Calculated properties

At the r2SCAN level, Na2LiMoO3F3 (space group R3) (remark: doubtful: the cell and its end members may not have kept one structure) shows an excess enthalpy over a mechanical mixture of R3 Na3MoO3F3 and R3 Li3MoO3F3 of 8.138 meV per atom.